First-principles data

C2Cl4N3P (Cmcm), at 1 GPa by HSE06+D3 => longest center-to-vertex distance in the N coordination polyhedron 1.331 Å, ΔV/V_0 -8.582 %
Mg2TaN3 (C2/c), +1.5% uniaxial strain along [010] by HSE06 hybrid DFT => longest center-to-vertex distance in the N coordination polyhedron 2.224 Å, mean lateral strain ε_lat -0.507 %
C10H8I2N2Pt (C2/c), at 6 GPa by r2SCAN+D3(BJ) => longest center-to-vertex distance in the N coordination polyhedron 1.355 Å, ΔV/V_0 -19.72 %
C10H6Cl2N2S2 (P-1), at 4 GPa by HSE06+D3 => longest center-to-vertex distance in the N coordination polyhedron 1.371 Å, ΔV/V_0 -18.45 %
CH8AsN3O4 (P21/c), at 4 GPa by HSE06+D3 => longest center-to-vertex distance in the N coordination polyhedron 1.016 Å, ΔV/V_0 -13.13 %
C6H6BrN (P21/m), at 6 GPa by r2SCAN+D3(BJ) => longest center-to-vertex distance in the N coordination polyhedron 1.329 Å, ΔV/V_0 -21.63 %
CH7N7O4 (Pc), -0.75% biaxial strain in the (001) plane by HSE06+D3 => longest center-to-vertex distance in the N coordination polyhedron 1.361 Å, strain perpendicular to the (001) plane 1.049 %
C4H4N2O3 (P-1), at 6 GPa by HSE06+D3 => longest center-to-vertex distance in the N coordination polyhedron 1.039 Å, ΔV/V_0 -16.22 %